DFT results

formula, symmetry, method, calculated maximum bandgap in the neighbourhood of the Fermi energy [eV], calculated ε(lowest unoccupied) − ε(highest occupied) [eV]
SnGe3O8, "C2, monoclinic", MN15-L, 3.592, 3.592